WPt5 (Cmmm) by PBEsol → bulk modulus 293 GPa
cubic Pd₂AuBi (Fm3̄m, no. 225), (110)-oriented surface, 7.0 Å film by r²SCAN → mean distance to the nearest neighbour 2.798 Å, distance between the film's outermost nuclei 4.902 Å, shortest distance between two atoms 2.757 Å
orthorhombic Pd₂NiTe₂ (Ibam, no. 72), (010)-oriented surface, 5.6 Å film by r2SCAN+rVV10 → density of states within about 0.2 eV of the Fermi level 0.569 states/eV per atom
tetragonal VIr₈ (I4/mmm, no. 139), neutral antisite vanadium on the iridium sublattice (next to 11 Ir and 1 V), 27-atom cell, V-rich by r2SCAN+SOC (remark: doubtful: it includes the strain energy of another functional's geometry) → formation energy -1.43 eV
GdPdSb (P63mc), (10-10) surface, 3.9 Å film by PBEsol → work function 4.43 eV
tetragonal Ba₄Mg₅Y (P4/mmm, no. 123), (110)-oriented surface, 8.7 Å film by optB88-vdW → density of states within about 0.2 eV of the Fermi level 1.065 states/eV per atom
In2PAs (Pmc21), (010) surface, 14.6 Å film by HSE06 → surface energy 0.50 J/m2
trigonal VTaCSe₂ (P3m1, no. 156), nanosheet, 1 layer by LDA → density of states within about 0.2 eV of the Fermi level 0.221 states/eV per atom
MgAsTe2Br (C2/m) by HSE06 → volume 30.8 Å³/atom
tetragonal CZTSe (I4̄2m, no. 121), germanium replacing selenium (GeSe), 1 in 16 by HSE06 → computed gap between filled and empty levels 0.000 eV
tetragonal Zr₂RuGa₈ (P4/mmm, no. 123), neutral antisite ruthenium on the zirconium sublattice (RuZr), 44-atom cell by HSE06 → density of states within about 0.4 eV of the Fermi level 0.331 states/eV per atom
YSiTe3 (P-31m), Sb substituting for Te, 1 in 18 by optB88-vdW → net spin moment of the cell 0.999 μB, largest spin moment on one atom 0.213 μB
cubic Ta₃Co (Pm3̄n, no. 223), manganese replacing tantalum (MnTa), 1 in 24 by r²SCAN (remark: doubtful) → substitution energy 0.26 eV
tetragonal HfZrGa₆ (P4/mmm, no. 123), tin replacing gallium (SnGa) (next to 8 Ga and 4 Hf), 1 in 24 by PBEsol (remark: doubtful) → substitution energy 0.97 eV
InGaSb2 (Pmn21), Al substituting for In (site 2 of 2), 1 in 8 by HSE06 → substitution energy -0.09 eV
Pt3Se4 (R-3m), I substituting for Se (site 2 of 2), 1 in 16 by r²SCAN → density of states within about 0.4 eV of the Fermi level 0.310 states/eV per atom
monoclinic V₂MnPd₈ (C2/m, no. 12), (100)-oriented surface, 13.2 Å film by r2SCAN+rVV10 → magnetic moment 0.81 μB/atom
LaCo2SiP (I4mm), neutral P vacancy, 25-atom cell by HSE06 → density of states within about 0.4 eV of the Fermi level 0.350 states/eV per atom, spin polarisation near the Fermi level 5.11 %, net spin moment of the cell 13.22 μB, largest spin moment on one atom 1.599 μB
orthorhombic InAlBSb₃ (Imm2, no. 44), neutral antisite antimony on the aluminum sublattice (SbAl), 30-atom cell by r2SCAN+SOC → density of states within about 0.4 eV of the Fermi level 0.226 states/eV per atom
orthorhombic Si₃C (Cmcm, no. 63), (001)-oriented surface, 8.3 Å film by Tersoff (force field) → surface energy 1.33 J/m2
tetragonal TaPd (P4/nmm, no. 129), magnesium replacing palladium (MgPd), 1 in 16 by HSE06 → density of states within about 0.4 eV of the Fermi level 0.456 states/eV per atom
trigonal Ni₂Al₂Se₅ (P3̄m1, no. 164), nanosheet, 2 layers by rVV10 (remark: not the ground state; doubtful) → cleavage energy 0.33 J/m2
monoclinic Cr₂AgS₄ (C2/m, no. 12), (001)-oriented surface, 5.3 Å film by LDA → work function 5.61 eV
tetragonal YScCu (P4/nmm, no. 129) by PET-OMAD-S (machine-learned potential) → shear modulus (Hill average) 24.99 GPa, Young's modulus (Hill average) 66.42 GPa, elastic constant C11 81.56 GPa, elastic constant C12 56.84 GPa, elastic constant C13 46.39 GPa, elastic constant C33 124.8 GPa